Crystal  Space group  Method  Remark  ΔE_mix vs. Fm-3m NiSi2 and Fm-3m RuSi2 [meV/atom]
Ni3RuSi8  #221  r2SCAN meta-GGA  doubtful: it includes the strain energy of another functional's geometry  -64.40
NiRuSi4  P4/mmm  r2SCAN meta-GGA  doubtful: it includes the strain energy of another functional's geometry  -62.57
NiRu3Si8  Pm-3m  DFT (PBEsol)  -  -38.69